First-principles data

According to PBEsol, Ti6CrMn5 [Cmmm] has a net magnetic moment μ of 0.11 μ_B/atom. At the LAK level, CuCo2Ti3 [P-3m1, no. 164] (remark: doubtful) shows a net magnetic moment μ of 0.15 μ_B/atom. According to r2SCAN, Pt6MnCr [P4/mmm, no. 123] ((110) in-plane biaxial strain of -1%) has a net magnetic moment μ of 0.95 μ_B/atom. At the r2SCAN level, Mn2CaSb2 [P-3m1, no. 164] ((0001) biaxial strain, ε∥ = +3%, ε⊥ = 0) (remark: not the ground state) shows a net magnetic moment μ of 1.80 μ_B/atom. At the r2SCAN level, GaRuU [P-62m, no. 189] (uniaxial strain ∥ [0001]: +2.25%) shows a net magnetic moment μ of 0.66 μ_B/atom. According to PBEsol, an atomically thin sheet of ReOsO6 has a net magnetic moment μ of 0.13 μ_B/atom. At the LDA level, AlIrCoTi [P4222, no. 93] (with the lattice vectors of TiCoNiAl) shows a net magnetic moment μ of 0.00 μ_B/atom. According to PBEsol, AlFeCu2O4 [P-3m1, no. 164] has a net magnetic moment μ of 0.13 μ_B/atom. At the r2SCAN level, PbEr3B [Pm-3m, no. 221] shows a net magnetic moment μ of 1.79 μ_B/atom. At the PBEsol level, MoMnAs2 [Pmn21, no. 31] (parallel spin configuration) shows a net magnetic moment μ of 0.69 μ_B/atom. At the LDA level, SnNiRe [F-43m, no. 216] (with the lattice vectors of MnNiSn) shows a net magnetic moment μ of 0.36 μ_B/atom. At the PBEsol level, cubic Laves phase Co2Sc (with the lattice vectors of UCo2) shows a net magnetic moment μ of 0.52 μ_B/atom.